{"compound": "W2O3I4", "space_group": "C2/m", "system": "sheet, 2 layers", "method": "r2SCAN+rVV10", "mean nearest-neighbour (NN) spacing [Å]": 2.261, "separation of the outermost nuclei along the surface normal [Å]": 13.67, "mean interlayer spacing ⟨d⟩ [Å]": 8.212}
{"compound": "(100)-oriented rutile germania surface", "space_group": "P42/mnm", "system": "t_film = 11.1 Å", "method": "r²SCAN", "mean nearest-neighbour (NN) spacing [Å]": 1.855, "slab thickness between the outermost nuclei [Å]": 10.78, "shortest nearest-neighbor distance [Å]": 1.815}
{"compound": "(100)-oriented Zr2Ni2Sn surface", "space_group": "P42/mnm", "system": "t_film = 3.5 Å", "method": "r²SCAN", "mean nearest-neighbour (NN) spacing [Å]": 2.529, "slab thickness between the outermost nuclei [Å]": 1.953, "shortest nearest-neighbor distance [Å]": 2.482}
{"compound": "(100)-oriented CuZn2Al surface", "space_group": "Pmmn", "system": "t_film = 4.3 Å", "method": "r²SCAN", "mean nearest-neighbour (NN) spacing [Å]": 2.612, "slab thickness between the outermost nuclei [Å]": 2.283, "shortest nearest-neighbor distance [Å]": 2.589}
{"compound": "RbGdO2", "space_group": "R-3m", "system": "(11-20) surface, 3.5 Å film", "method": "PBEsol", "mean nearest-neighbour (NN) spacing [Å]": 2.265, "slab thickness between the outermost nuclei [Å]": 2.155, "shortest nearest-neighbor distance [Å]": 2.100}
{"compound": "HfTi7N4", "space_group": "Imm2", "system": "(010) surface, 3.5 Å film", "method": "r²SCAN", "mean nearest-neighbour (NN) spacing [Å]": 2.022, "slab thickness between the outermost nuclei [Å]": 2.578, "shortest nearest-neighbor distance [Å]": 1.988}
{"compound": "(100)-oriented V5Cr surface", "space_group": "Cmmm", "system": "t_film = 10.4 Å", "method": "r²SCAN", "mean nearest-neighbour (NN) spacing [Å]": 2.443, "slab thickness between the outermost nuclei [Å]": 7.990, "shortest nearest-neighbor distance [Å]": 2.342}
{"compound": "Nb3Au2", "system": "thin film exposing the (110) face, ≈10 Å thick, Nb → Ta substitution at the outermost Nb sites", "method": "PBEsol", "mean nearest-neighbour (NN) spacing [Å]": 2.749, "separation of the outermost nuclei along the surface normal [Å]": 7.320, "shortest interatomic distance between a substituted site and the remainder of the film [Å]": 2.681}
{"compound": "blossite (copper(II) pyrovanadate)", "system": "(010)-oriented surface, t_film = 15.2 Å", "method": "HSE06", "remark": "not the ground state", "mean nearest-neighbour (NN) spacing [Å]": 1.719, "slab thickness between the outermost nuclei [Å]": 14.54, "shortest nearest-neighbor distance [Å]": 1.636}
{"compound": "MoAs2", "space_group": "C2/m", "system": "(110) surface, 9.1 Å film", "method": "r²SCAN", "mean nearest-neighbour (NN) spacing [Å]": 2.531, "slab thickness between the outermost nuclei [Å]": 8.326, "shortest nearest-neighbor distance [Å]": 2.430}
{"compound": "hafnium disulphide (HfS2)", "space_group": "Fd-3m", "system": "(001)-oriented surface, t_film = 5.1 Å", "method": "HSE06", "mean nearest-neighbour (NN) spacing [Å]": 2.422, "slab thickness between the outermost nuclei [Å]": 2.895, "shortest nearest-neighbor distance [Å]": 2.416}
{"compound": "BaIr2B2", "space_group": "I4/mmm", "system": "(101) surface, 7.4 Å film", "method": "r²SCAN", "mean nearest-neighbour (NN) spacing [Å]": 2.228, "slab thickness between the outermost nuclei [Å]": 5.949, "shortest nearest-neighbor distance [Å]": 2.017}
{"compound": "(110)-oriented Ga2I3 surface", "space_group": "P21/c", "system": "t_film = 10.2 Å", "method": "PBEsol", "mean nearest-neighbour (NN) spacing [Å]": 2.696, "slab thickness between the outermost nuclei [Å]": 9.928, "shortest nearest-neighbor distance [Å]": 2.400}
{"compound": "strontium metatantalate (SrTa2O6)", "space_group": "P-31m", "system": "(11-20)-oriented surface, t_film = 10.6 Å", "method": "HSE06", "mean nearest-neighbour (NN) spacing [Å]": 1.971, "slab thickness between the outermost nuclei [Å]": 9.721, "shortest nearest-neighbor distance [Å]": 1.774}
{"compound": "(0001)-oriented Au2Ga2Sn surface", "space_group": "P63/mmc", "system": "t_film = 19.1 Å", "method": "r²SCAN", "mean nearest-neighbour (NN) spacing [Å]": 2.637, "slab thickness between the outermost nuclei [Å]": 17.29, "shortest nearest-neighbor distance [Å]": 2.571}
{"compound": "(110)-oriented YMnAu4 surface", "space_group": "P4/mmm", "system": "t_film = 5.0 Å", "method": "r²SCAN", "mean nearest-neighbour (NN) spacing [Å]": 2.841, "slab thickness between the outermost nuclei [Å]": 2.704, "shortest nearest-neighbor distance [Å]": 2.745}
{"compound": "InSn5", "system": "thin film exposing the (010) face, film thickness ca. 14 Å, Miller indices {110} in the underlying tetragonal lattice, Si substitution at the outermost Sn positions", "method": "PBEsol", "mean nearest-neighbour (NN) spacing [Å]": 2.932, "separation of the outermost nuclei along the surface normal [Å]": 11.23, "shortest interatomic distance between a substituted site and the remainder of the film [Å]": 2.770}
{"compound": "(11-20)-oriented BaSrPt2Ga2 surface", "space_group": "P-3m1", "system": "t_film = 8.7 Å", "method": "r²SCAN", "mean nearest-neighbour (NN) spacing [Å]": 2.717, "slab thickness between the outermost nuclei [Å]": 6.809, "shortest nearest-neighbor distance [Å]": 2.410}
{"compound": "(010)-oriented Ge3SSeTe surface", "space_group": "Cm", "system": "t_film = 4.0 Å", "method": "PBEsol", "mean nearest-neighbour (NN) spacing [Å]": 2.532, "slab thickness between the outermost nuclei [Å]": 2.296, "shortest nearest-neighbor distance [Å]": 2.412}
{"compound": "Au6Cu3Ga2", "space_group": "P-1", "system": "(100) surface, 13.7 Å film", "method": "PBEsol", "mean nearest-neighbour (NN) spacing [Å]": 2.555, "slab thickness between the outermost nuclei [Å]": 11.91, "shortest nearest-neighbor distance [Å]": 2.442}
{"compound": "(010)-oriented Y6AsSe5 surface", "space_group": "C2/m", "system": "t_film = 6.0 Å", "method": "r²SCAN", "mean nearest-neighbour (NN) spacing [Å]": 2.813, "slab thickness between the outermost nuclei [Å]": 4.215, "shortest nearest-neighbor distance [Å]": 2.737}
{"compound": "(100)-oriented SrPd2InSi surface", "space_group": "P4/nmm", "system": "t_film = 6.5 Å", "method": "r²SCAN", "mean nearest-neighbour (NN) spacing [Å]": 2.636, "slab thickness between the outermost nuclei [Å]": 4.528, "shortest nearest-neighbor distance [Å]": 2.361}
{"compound": "Sr5MgIn4", "system": "thin film exposing the (110) face, ≈9 Å thick, In → Al substitution at the outermost In sites", "method": "PBEsol", "mean nearest-neighbour (NN) spacing [Å]": 3.354, "separation of the outermost nuclei along the surface normal [Å]": 5.848, "shortest interatomic distance between a substituted site and the remainder of the film [Å]": 3.202}
{"compound": "Ti2Nb3N5", "space_group": "C2/m", "system": "(001) surface, 9.7 Å film", "method": "r²SCAN", "mean nearest-neighbour (NN) spacing [Å]": 2.046, "slab thickness between the outermost nuclei [Å]": 8.732, "shortest nearest-neighbor distance [Å]": 1.907}
{"compound": "Mn3Ga2Al2", "system": "thin film exposing the (100) face, about 8 Å thick, orientation given in the ordered crystal's axes, with indium in place of the outermost aluminum", "method": "PBEsol", "mean nearest-neighbour (NN) spacing [Å]": 2.529, "separation of the outermost nuclei along the surface normal [Å]": 7.101, "shortest interatomic distance between a substituted site and the remainder of the film [Å]": 2.714}
{"compound": "DySI", "space_group": "Pmmn", "system": "nanosheet, 1 ML", "method": "rVV10", "remark": "not the ground state; doubtful: the cells may be in different spin or electronic states, so their differences needn't come from the stated change", "mean nearest-neighbour (NN) spacing [Å]": 2.840, "a-axis lattice constant [Å]": 4.230, "lattice parameter b [Å]": 5.358}
{"compound": "Y2NO", "space_group": "R-3m", "system": "(10-10) surface, 9.8 Å film", "method": "r²SCAN", "mean nearest-neighbour (NN) spacing [Å]": 2.274, "slab thickness between the outermost nuclei [Å]": 8.870, "shortest nearest-neighbor distance [Å]": 2.090}
{"compound": "(110)-oriented Nb3W2Mo surface", "space_group": "P4mm", "system": "t_film = 4.5 Å", "method": "r²SCAN", "mean nearest-neighbour (NN) spacing [Å]": 2.589, "slab thickness between the outermost nuclei [Å]": 2.262, "shortest nearest-neighbor distance [Å]": 2.517}
{"compound": "GaAlN2", "system": "(010) film, about 8 Å thick, with In for the outermost Ga", "method": "PBEsol", "mean nearest-neighbour (NN) spacing [Å]": 2.026, "separation of the outermost nuclei along the surface normal [Å]": 6.676, "shortest interatomic distance between a substituted site and the remainder of the film [Å]": 2.179}
{"compound": "(110)-oriented Zr2InAl surface", "space_group": "P4/mmm", "system": "t_film = 8.6 Å", "method": "r²SCAN", "mean nearest-neighbour (NN) spacing [Å]": 2.959, "slab thickness between the outermost nuclei [Å]": 6.650, "shortest nearest-neighbor distance [Å]": 2.912}
{"compound": "(101)-oriented Ta5W4Zn surface", "space_group": "P4/mmm", "system": "t_film = 6.3 Å", "method": "r²SCAN", "mean nearest-neighbour (NN) spacing [Å]": 2.650, "slab thickness between the outermost nuclei [Å]": 5.368, "shortest nearest-neighbor distance [Å]": 2.553}
{"compound": "(101)-oriented HfTi2Si2 surface", "space_group": "P4/mbm", "system": "t_film = 7.5 Å", "method": "r²SCAN", "mean nearest-neighbour (NN) spacing [Å]": 2.541, "slab thickness between the outermost nuclei [Å]": 6.758, "shortest nearest-neighbor distance [Å]": 2.380}